We ran hybrid DFT (HSE06) on the point defect Ge$_{\mathrm{N}}$ in α-gallium nitride (charge +2, spin 3/2, about C3v symmetry, nucleus: Ge with 4 Ga at 2.39 to 2.41 Å, part of the defect and with the most spin) (remark: the isotropic part lacks core polarization) and found that its isotropic ⁷³Ge hyperfine constant is 18.4 MHz and its ⁷³Ge anisotropic hf coupling A$_{aniso}$ (A∥ = A$_{iso}$ + 2A_aniso) is -0.14 MHz.